Task: estimate the TASK result for an O vacancy with 2 added H atoms near the amorphous Al2O3/bixbyite In2O3(001) interface (2.4 Å from interface 1, on the bixbyite In2O3 side) (remark: one site in one model; the same calculation in HSE06 missed its lab check).
Answer: position of the +2/0 defect level above the bixbyite In2O3 valence band maximum 2.62 eV